Computed values

Formula & Space group & Case & Theory & Remark & Result \\
\hline
isolated Al adatom at a close-packed step edge of Nb(110) & - & - & transition-state theory on PBEsol & the same calculation in r2SCAN+rVV10 missed its lab check on barriers & hopping rate per path for step descent at 25 °C 0.0017 s⁻¹; hopping rate per path for step descent at 100 °C 2.2 s⁻¹; hopping rate per path for step descent at 250 °C 7700 s⁻¹; hopping rate per path for step descent at 400 °C 710000 s⁻¹ \\
InSb:Cd (F-43m, N_Cd = 4.5×10²⁰ cm⁻³, 3.12% of In sites) & - & without spin-orbit coupling, r2SCAN+rVV10 cell size and shape kept as before doping, periodically spaced neutral dopants & TASK on r2SCAN geometries & not checked against measurements & VBM energy of the doped crystal relative to the pristine VBM, after alignment at the host cores 0.064 eV; Bloch character retained by the valence band edge 99 %; fraction of the valence band edge state on cadmium 1.2 %; energy shift of the bottom of the conduction band on doping, with the cores of the host atoms lined up 0.071 eV; conduction-band-edge spectral weight after doping 98 %; Cd contribution to the conduction band minimum 1.1 % \\
In_i in amorphous Ta$_{3}$N$_{5}$ & - & charge state q = +3, electron chemical potential at midgap, average over the cells' most stable sites & r2SCAN+rVV10 on r2SCAN geometries & not checked against measurements; a learned potential made the glass & formation energy in the In-rich limit (bulk In reference) -1.68 eV; insertion energy relative to an isolated In atom -4.32 eV \\
monoclinic ZrO$_{2}$ & P2$_{1}$/c & complex formed by a substitutional Nb impurity at the Zr site and a substitutional Si impurity at the Zr site, charge -1, spin 1, about C1 symmetry, nucleus: Si with 4 O at 1.65 to 1.69 Å, part of the defect, 3.6 Å from the atom with the most spin & PBEsol on HSE06 geometries & - & Voronoi spin population of the atom 0.011 electrons \\
HBr adsorbed on α-quartz SiO2(0001) with 9.7 F per nm² & - & coverage 0.70 per nm², intact & rev-vdW-DF2//r2SCAN+rVV10 & not checked against measurements & adsorption energy, negative when adsorption is favourable -0.15 eV \\
non-crystalline In–Ga–Zn oxide with [In]:[Ga]:[Zn] = 3:2:1 & - & In atom (bonded to 6 O; 3.54 Å from the defect) at interstitial H (charge -1; as a hydroxyl; nearest metals Ga at 2.3 Å, Ga at 2.5 Å, In at 2.6 Å, In at 3.1 Å and In at 3.2 Å) & HSE06 on r2SCAN geometries & such values missed their lab check, which had only other elements; a learned potential made the glass; metals trap two of the electrons, and in HSE06 such forms are almost never as stable as charge +1; includes a lasting rearrangement of the glass & ¹¹⁵In nuclear quadrupole coupling constant (C_Q) -203 MHz \\
clean Mo(110) & - & C atom (bonded to 3 H and N; one of 3 alike) of intact adsorbed AlH3(NMe3), adsorbate coverage of 0.89 per nm² & r2SCAN ΔSCF on r2SCAN+rVV10 geometries & its lab check passed, but had no case like this; at best metastable, as a reacted form is lower; the hole is probably overscreened in this small cell; a charge-transfer final state, so the main line may lie higher & BE(C 1s) relative to the Fermi edge with single-line experimental calibration 287.57 eV \\
Zn$_{2}$SiO$_{4}$ in non-crystalline form & - & reaction Zn-O + HF → Zn-F + H-O of one molecule with one Zn-O bond, minimum over the sampled bonds of this type & r2SCAN+rVV10 & this method missed its lab check on reaction energies; a learned potential made the glass; the search is unsure in glasses with a metal; the attacked bond doesn't fully break & reaction energy relative to the gas-phase molecule and the pristine glass (negative = exothermic) -1.76 eV \\
acetylacetone (enol) adsorbed on β-Si3N4(10-10) with 4.5 NH2 and 4.5 NH per nm² & - & molecularly adsorbed at 0.76 per nm² & r2SCAN+rVV10 & at best metastable, as a reacted form is lower in r2SCAN+rVV10 & deformation energy of the surface 0.05 eV; molecular deformation energy on adsorption 0.01 eV; E$_{int}$ between the deformed adsorbate and surface -0.90 eV; E$_{ads}$,nl (nonlocal dispersion part of the adsorption energy) -0.46 eV \\
C & Fd-3m & Na on C's site, charge -2, spin 1/2, about C3v symmetry, nucleus: Na with 12 C at 1.86 to 2.57 Å, part of the defect, 1.86 Å from the atom with the most spin & hybrid DFT (HSE06) & - & ²³Na nuclear quadrupole coupling constant 9.89 MHz; nuclear quadrupole coupling asymmetry η 0.00; Voronoi spin population of the atom 0.051 electrons; atomic s spin population ρ$_{s}$ (PAW sphere) -0.001 electrons; atomic p spin population ρ$_{p}$ (PAW sphere) 0.044 electrons \\
near-interface O vacancy in Al$_{2}$SiO$_{5}$/GaN(0001) & - & 3.3 Å deep in amorphous Al$_{2}$SiO$_{5}$, from the N-face GaN(000$\bar{1}$) interface (no. 2), at a site with bonds to 1 Al and 1 Si & TASK & one site in one model; a metastable level in HSE06; a nearby site is lower; a lower state of another sort isn't counted; the same calculation in HSE06 missed its lab check & +1/0 trap level above the GaN valence band edge 1.50 eV \\
amorphous InGaZnO4 & - & Zn atom (neighbours O at 1.94, 1.98, 2.14 and 2.19 Å; nearest metal Ga at 2.70 Å; 6.2 Å from the defect) at an O vacancy holding one H (charge 0; as H on metal; the missing O was bonded to 1 In, 2 Ga and 1 Zn; nearest metals Ga at 1.8 Å, Zn at 2.1 Å, In at 2.3 Å, Ga at 2.4 Å and In at 3.3 Å) & HSE06 on r2SCAN geometries & not checked against measurements; a learned potential made the glass; it may ionize in a larger cell; the isotropic part lacks core polarization; this form is never the stable one in HSE06 & ⁶⁷Zn isotropic hyperfine parameter A$_{iso}$ 149 MHz; smallest-magnitude principal component of the zinc-67 hyperfine interaction 141 MHz; intermediate-magnitude principal value of the ⁶⁷Zn hyperfine tensor 143 MHz; principal ⁶⁷Zn HFCC (largest in magnitude) 162 MHz \\
layered hexagonal (held flat) AlN with Mg on 8.33% of the cation sites and Ti on 8.33% of the cation sites & - & clamped to the wurtzite phase's (0001) plane at -1% biaxial strain, one quasi-random Al40Mg4Ti4N48 cell & DFT (LDA) & not checked against measurements & relative energy with respect to the wurtzite film 361.4 meV per formula unit \\
the reaction N2H4* → 2 NH2* on Ir(211) precovered with 1.6 (Cp) per nm² & - & 1.82 nm² cell & RPBE//rev-vdW-DF2 & any barrier to entering the layer is left out & E$_{TS}$ − E(gas-phase reactant) -0.62 eV \\
bare tetragonal SrTiO3(001), TiO2-ended & - & ordered monolayer of the sulfonic acid C18H38O3S (R-SO3H → RSO3* + H*, R = octadecyl, H* on a surface anion) & BEEF-vdW on rev-vdW-DF2 geometries & this kind of calculation missed its lab check & surface density that minimises the energy per adsorbed molecule (2.2, 3.3 and 4.95 compared) 3.30 molecules/nm² \\
BH$_{2}$N(C(CH$_{3}$)(NCH$_{3}$))(CH$_{3}$)* → Me-amd* + BH$_{2}$* on the Rh(111) surface & - & Me-amd: N,N'-dimethylacetamidinate & RPBE//rev-vdW-DF2 & a lower, chelated state may have been missed & activation energy (E$_{a}$) relative to the adsorbed reactant state 0.77 eV \\
HfO$_{2}$($\bar{1}$11) (monoclinic phase, bare surface) & - & ligand transfer O* + GeF4 → O-GeF3* + F*, which hands F to a top Hf atom (originally bonded to 6 O), 1.31 nm² supercell & rev-vdW-DF2//r2SCAN+rVV10 & not checked against measurements; a higher saddle may lie on the way; the saddle covers only a later part of the step; the saddle covers only part of the step & reverse barrier 0.00 eV \\
gas-phase dissociation NbF5(SMe2) → NbF4(SMe2) + F & - & - & B2GP-PLYP-D3(BJ)//ωB97X-D3(BJ) & not checked against measurements & bond cleavage energy at 0 K 5.38 eV \\
SiH3(NMe2) adsorbed on bare Si(111), with adatoms and rest atoms (2×2) & - & molecularly adsorbed at 0.65 per nm² & RPBE-D3//r2SCAN+rVV10 & the same calculation in r2SCAN+rVV10 missed its lab check; at best metastable, as a reacted form is lower in r2SCAN+rVV10 & adsorption energy, negative when adsorption is favourable -0.93 eV \\
CuAl2 & I4/mcm & free-standing 3.11 nm thick (110) film, 29 atomic layers, both faces Al-terminated and cut 1.35 Å above the next Al layer, with 4.9 N atoms/nm² adsorbed in an ordered layer on the top face & DFT (r2SCAN) & - & relaxed interlayer distance between layers 1 and 2 from the top 1.257 Å; relaxed interlayer distance between layers 2 and 3 from the top 0.980 Å; relaxed interlayer distance between layers 3 and 4 from the top 0.819 Å \\
amorphous In-Ga-Zn oxide (In:Ga:Zn = 1:1:4) & - & O atom (bonded to 1 In, 1 Ga and 1 Zn at 1.81 to 2.20 Å), defect-free, quenched sample 5 & LAK on r2SCAN geometries & such values missed their lab check; a learned potential made the glass & nuclear quadrupole coupling constant C_Q of ¹⁷O 3.83 MHz \\
HI* → H* + I* on IrAl(110) (Al/Ir-terminated) with 4.9 I/nm² preadsorbed & - & supercell area of 1.02 nm² & harmonic transition-state theory on optB88-vdW//rev-vdW-DF2 & the same calculation in rev-vdW-DF2 missed its lab check on clean surfaces' barriers & log10(k$_{f}$/s⁻¹) at 200 °C 11.6; log10(k$_{f}$/s⁻¹) at 300 °C 11.9; log10(k$_{f}$/s⁻¹) at 400 °C 12.0; common logarithm of the rate constant of the back reaction in s⁻¹ per site, at 300 °C and unit coverages 3.0 \\
MoC & P$\bar{6}$m2 & Ga diffusion via vacancies, on the Mo sublattice, in a pair with one Mo vacancy & DFT (r2SCAN) & - & Bader charge on Ga in the most stable configuration 0.69 e; μ(Ga) in the lowest-energy state 0 Bohr magnetons; ΔV$_{rel}$ (ground state) -3.5 Å3; shortest Ga-C distance in the lowest-energy state 2.18 Å; shortest Ga-Mo distance in the lowest-energy state 2.78 Å \\
V$_{2}$N & P$\bar{3}$1m & Os diffusing interstitially & optB86b-vdW on r2SCAN geometries & not checked against measurements & in-plane migration barrier, (001) plane 2.12 eV; migration barrier in all three dimensions 2.92 eV; dissolution energy of Os at the rate-limiting saddle point (reference: bulk osmium) 7.43 eV \\